Simulation summary

Within r2SCAN+U+rVV10, Rb3Tl3CoBr8 (R-3m) is found to have a valence band effective density of states N_v at 300 K of 1e+20 cm^-3, a splitting between the top valence band and the next same-spin band of 0.01 eV and a separation of the valence-band edges of the two spin channels of 0.03 eV.
Zn2GeSe4 (I-42m) was studied in r²SCAN, where its elastic constant C11 equals 61.0 GPa, its elastic constant C12 equals 22.3 GPa, its elastic constant C13 equals 35.2 GPa, its elastic constant C33 equals 62.7 GPa, its elastic constant C44 equals 36.3 GPa and its elastic constant C66 equals 27.2 GPa.
Na3UO4 (I4/mmm) was studied in r2SCAN+U, where its computed direct band gap equals 2.39 eV and its computed band gap with SOC equals 1.96 eV.
Within r2SCAN+rVV10, RbPdI2Br6 (P1) is found to have an average QTAIM charge of Rb of 0.87 e, an average QTAIM charge of Pd of 0.65 e, an average QTAIM charge of I of 0.21 e and an average QTAIM charge of Br of -0.32 e.
Within HSE06, CaPt2GeSi (P4/nmm) is found to have a computed energy band gap of 0.00 eV.
Within r²SCAN, Nb3Mn2Ru (P4/mmm) is found to have an elastic constant C11 of 411 GPa, an elastic constant C12 of 150 GPa, an elastic constant C13 of 154 GPa, an elastic constant C33 of 417 GPa, an elastic constant C44 of 75.3 GPa and an elastic constant C66 of 78.8 GPa.
Within r²SCAN, Hf2V2GeSi (P4mm) is found to have a V_zz(V) of 0.71 ×10²¹ V/m², an asymmetry parameter η of the V EFG tensor of 0.58, a magnitude of e²qQ/h at the V site of 0.891 MHz, a highest nuclear quadrupole resonance frequency of vanadium of 0.184 MHz, a V_zz(Ge) of -0.16 ×10²¹ V/m² and an asymmetry parameter η of the Ge EFG tensor of 0.00.
Within HSE06, ZnP2N4 (R-3) is found to have a computed energy band gap of 5.92 eV.
Zr2RuGa3 (P63/mmc) was studied in r²SCAN, where its 4d orbital population per Zr atom (occupied states) equals 3.0, its band center ε_4d − E_F of occupied Zr states equals -2.02 eV, its 4d orbital population per Ru atom (occupied states) equals 7.3, its band center ε_4d − E_F of occupied Ru states equals -2.55 eV, its 4s orbital population per Ga atom (occupied states) equals 1.0 and its band center ε_4s − E_F of occupied Ga states equals -7.35 eV.
Within r²SCAN, BaGeSi (Pmmm) is found to have a Si–Si nearest-neighbor distance of 2.35 Å, a d_NN(Ge–Si) of 2.43 Å, a d_NN(Ba–Si) of 3.40 Å and a d_NN(Ba–Ge) of 3.53 Å.
Within r²SCAN, CaPdAuGe (P4/nmm) is found to have a DOS at the Fermi level of 0.45 per eV per atom.
Within r²SCAN, Ca8Pd2In (C2/m) (remark: elastically unstable) is found to have an elastic constant C44 of 11.8 GPa, an elastic constant C55 of 18.5 GPa, an elastic constant C66 of -0.9 GPa, an elastic constant C15 of -1.4 GPa, an elastic constant C25 of 0.7 GPa and an elastic constant C35 of 1.3 GPa.